According to DFT-HSE06, monoclinic Hf4Zn2Cd5 intermetallic [#10] (at the lattice parameters of Hf4Zn2In5) has an electronic density of states near the Fermi level (within about 0.4 eV) of 0.637 states/eV per atom.